DFT results

ordered Mg0.5Zn0.5S5 (space group C2/m, monoclinic) | PBE0@PBE | calculated energy gap 2.6 eV
Mo4S6SeTe (space group Pm), +0.75% shear strain between [010] and [001] | GFN1-xTB (tight binding) (remark: doubtful: it relaxed to a cell whose proportions differ from the given one's by over 8%) | calculated energy gap 0.7 eV
KMgSb (space group P4/nmm), -4.5% biaxial strain in the (110) plane, other dimensions held | r2SCAN+D4 | calculated energy gap 1.7 eV
ordered Hf0.5Zr0.5O2 (space group P-4m2, tetragonal), +2.4% (001) biaxial strain, out-of-plane dimension fixed | GW (G₀W₀@LDA) | calculated energy gap 5.7 eV